Compound & Space group & Case & measured & Functional & Result \\
\hline
Zr2VW & R-3m & - & - & HSEsol & calculated E$_{gap}$ 0.00 eV \\
wurtzite ZnO & P63mc & - & electron mobility 200 cm²/(V s) (wurtzite, bulk), electron mobility 150 cm²/(V s) (hexagonal, single crystal, 9.3e+16 carriers per cm³, in the basal plane, Hall mobility, hydrothermal, n-type), electron mobility 170 cm²/(V s) (wurtzite, single crystal, along c, 300 K, Hall mobility) & PBEsol on HSE06 bands + spin-orbit coupling & spherically averaged electron mobility μ$_{n}$ (300 K) 355.1 cm²/Vs; electron mobility (⊥ c, 300 K) 384.6 cm²/Vs; μ$_{e}$ along c at room temperature 296.0 cm²/Vs; 300 K electron mobility averaged within the strain plane 340.3 cm²/Vs; cross-plane electron mobility (normal to the strained plane, 300 K) 384.6 cm²/Vs \\
LiRuF$_{6}$ (lithium ruthenium fluoride) & No. 149 & - & - & MS2 & calculated E$_{gap}$ 1.67 eV \\
tetradymite (Bi$_{2}$Te$_{2}$S) & - & -3% [11$\bar{2}$0] uniaxial strain & unstrained Bi2Te2S (tetradymite, R-3m): a = 4.238, c = 29.589 Å, density 7.581 g/cm³ (natural mineral) & r2SCAN+rVV10 & lattice parameter c 30.82 Å; calculated density 7.442 g/cc; average nearest-neighbor distance 3.000 Å; shortest Te–neighbor distance in the first coordination shell 3.018 Å; longest Te–X distance (X = first-shell neighbor) 3.030 Å; average transverse strain 0.958 % \\